DFT results

Formula, Space group, System, Method, Remark, Result
Mo, Im-3m, "Na substituting for Mo, 1 in 32", DFT-r2SCAN, doubtful, density of electronic states g(E) within roughly 0.4 eV on either side of the Fermi level 0.549 states/eV per atom
SrZnSb2, P4/nmm, -, DFT-r2SCAN, doubtful, density of electronic states g(E) within roughly 0.4 eV on either side of the Fermi level 0.136 states/eV per atom
monoclinic La2Pt8P, "Cm, No. 8", "neutral Pt monovacancy (site 5 of 5), supercell size: 33 atoms", DFT-HSE06, -, density of electronic states g(E) within roughly 0.4 eV on either side of the Fermi level 0.364 states/eV per atom
rhombohedral Au3Zn, "R-3m, No. 166", "Pt incorporated on the Au sublattice (next to 9 Au and 3 Zn), 8.33% Pt-doped", vdW-DF-C09, doubtful, density of electronic states g(E) within roughly 0.4 eV on either side of the Fermi level 0.341 states/eV per atom
trigonal Y3Ag2Al, "P-3m1, No. 164", -, DFT-PBEsol, -, density of electronic states g(E) within roughly 0.4 eV on either side of the Fermi level 0.826 states/eV per atom
cubic Laves phase TiCr2, -, "Mn incorporated on the Ti sublattice, 1 out of 8", optB88-vdW+SOC, "doubtful: the run may have ended in a false, metastable or unconverged electronic or spin state", density of electronic states g(E) within roughly 0.4 eV on either side of the Fermi level 0.909 states/eV per atom; total spin moment m_s of the cell 0.002 Bohr magnetons; max. atomic spin moment m_s 0.004 Bohr magnetons
orthorhombic Cu2ZnPbSe4, "Fmm2, No. 42", -, DFT-PBEsol, -, density of electronic states g(E) within roughly 0.4 eV on either side of the Fermi level 0.373 states/eV per atom
HfTaC2, R-3m, "neutral Ta vacancy, 28-atom cell", DFT-PBEsol, -, density of electronic states g(E) within roughly 0.4 eV on either side of the Fermi level 0.241 states/eV per atom